First-principles data

Within ωB97M-V/SMD//B3LYP-D4, the transition state in the aqueous cleavage of the Hf-N bond of HfF3-NH2 (a cluster model of the oxidised surface of a nitride of Hf) by OH⁻ (3 further explicit waters, etchant at 1 mol/L, hydrolysis; at this point: Hf-N breaks) is found to have a Hf-N Wiberg bond order (bond to the leaving group) of 0.15, an intrinsic atomic orbital charge on the central Hf of 1.77 e and an intrinsic atomic orbital charge on the leaving N of -0.84 e.
the second intermediate in the aqueous cleavage of the Hf-N bond of Hf(NH2)3-NHHf(NH2)3 (a cluster model of a nitrogen-rich nitride of Hf) by HF2⁻ (3 further explicit waters, etchant at 1 mol/L, a path on which the metal first binds the new group; at this point: with the bond whole and a new group other than water on the metal) was studied in ωB97M-V/SMD//B3LYP-D4, where its Hf-N Wiberg bond order (bond to the leaving group) equals 0.56.